{"compound": "In vacancy in the interface region of Al₂O₃ on In-terminated InP(001)", "system": "6.5 Å into the InP from interface 1, the upper cation-terminated (001) face of InP against Al2O3, at a site bonded to 4 P", "method": "TASK", "remark": "one site in one model; a metastable level in HSE06; the defect moves or rebonds away from this site; not converged with the cell's size; the same calculation in HSE06 missed its lab check", "(+1/0) charge transition level above the VBM of InP [eV]": 0.97}
{"compound": "phosphorus vacancy near the heterointerface of pseudomorphic In₀.₅Ga₀.₅As grown on InP(001)", "system": "2.3 Å into the InP from interface 1, at a site bonded to 4 In", "method": "HSE06", "remark": "one site in one model; one charge is only metastable; this method missed its lab check", "(+3/+1) charge transition level above the VBM of InP [eV]": 0.22, "trap depth below the InP conduction band edge, +3/+1 transition [eV]": 1.10, "(+2/+1) charge transition level above the VBM of In₀.₅Ga₀.₅As [eV]": -0.48, "trap depth below the In₀.₅Ga₀.₅As conduction band edge, +2/+1 transition [eV]": 0.99, "(+2/+1) charge transition level above the VBM of InP [eV]": -0.01, "trap depth below the InP conduction band edge, +2/+1 transition [eV]": 1.33}